Computed values

B2GP-PLYP-D3(BJ)//ωB97X-D3(BJ) predicts that the gas-phase dissociation NI → N + I (remark: not checked against measurements) has a bond dissociation energy at 0 K of 1.52 eV. PBE0-D3(BJ)//ωB97X-D3(BJ) predicts that the unimolecular decomposition of SiH3(OH)(g) to SiH2(OH)(g) and H(g) (remark: not checked against measurements) has a bond dissociation energy at 0 K of 3.72 eV. PBE0-D3(BJ)//ωB97X-D3(BJ) predicts that the gas-phase dissociation ZnMe2(PMe3) → ZnMe(PMe3) + CH3 (remark: not checked against measurements) has a bond dissociation energy at 0 K of 3.02 eV. r2SCAN-D4//ωB97X-D3(BJ) predicts that the gas-phase dissociation ZnEt2(PMe3) → ZnEt2 + PMe3 (remark: not checked against measurements) has a bond dissociation energy at 0 K of 0.39 eV.